Li7Ni3 [C2/m] by DFT (r2SCAN) -> mean distance from the Li site to its 12 nearest neighbours 2.669 Å
monoclinic LiZr4 [C2/m] by DFT (r2SCAN) -> mean distance from the Li site to its 12 nearest neighbours 3.110 Å
monoclinic Au3Li7 [C2/m] by DFT (r2SCAN) -> mean distance from the Li site to its 12 nearest neighbours 2.800 Å